Li4Si2Se5S (#8); DFT-HSE06 (remark: doubtful: it includes the strain energy of another functional's geometry); energy of mixing from Li2SiS3 and Li2SiSe3 in the Cmc21 structure 6.383 meV/atom